Task: estimate the r2SCAN+rVV10 with independent particles and HSE06's gap, at 589 nm result for monoclinic Cs3Rb3Au2(N3)4 in C2/m (gap: HSE06, wavelength: 589, thickness: 500).
Answer: refractive index at 589 nm 2.37 and birefringence at 589 nm 0.550